First-principles data

According to r²SCAN, AgAt (silver astatide) in F$\bar{4}$3m has an a-axis lattice constant of 6.762 Å, a calculated density of 6.828 g/cm^3, an avg. NN distance r$_{NN}$ of 2.928 Å and a smallest interatomic separation of 2.928 Å.